First-principles data

At the LDA level, a sheet of Ge8Se3STe4 (remark: doubtful: it includes the strain energy of another functional's geometry) shows a mixing enthalpy ΔH_mix with respect to Ge2SeTe and Ge2STe in the same 2D structure of -0.396 meV per atom.
According to r2SCAN, a two-dimensional structure of Ge8 S3 Se1 Te4 (remark: doubtful: it includes the strain energy of another functional's geometry) has a mixing enthalpy ΔH_mix with respect to Ge2SeTe and Ge2STe in the same 2D structure of -0.577 meV per atom.